Computed values

oxygen vacancy near the a-Al2O3/a-SiO2 interface (0.5 Å into the amorphous SiO2 from interface 1, at a site bonded to 1 Al + 1 Si) was studied in r2SCAN (remark: one site in one model; shallow levels aren't counted), where its preferred charge state for a Fermi level at the valence band top of amorphous Al2O3 equals 2 e and its charge state of lowest formation energy at the conduction band minimum of amorphous Al2O3 equals 0.00 e.